DFT results

formula; space group; theory; lightness (L*); CIELAB red-green coordinate a*; color parameter b*; metric chroma C*_ab
Sc2AgAl3; P-6m2; r2SCAN; 77; 3; 13; 13
La6Pd5Ag; Immm; r2SCAN; 78; -8; 3; 8
Sr3AuGa3Ge2; P-62m; r2SCAN; 83; -2; 8; 8
Y3RhIr2Sn3; P-62m; r2SCAN; 74; -3; 1; 3
RhAuGe2; R-3m; r2SCAN; 74; 2; -2; 2
CaBi3; Cmcm; r²SCAN+rVV10; 89; -1; 10; 10
Pd3PtB2; Pm; r2SCAN; 72; 2; 0.00; 2
Ca2Ag4InGa3; P-4m2; r2SCAN; 90; -5; 13; 14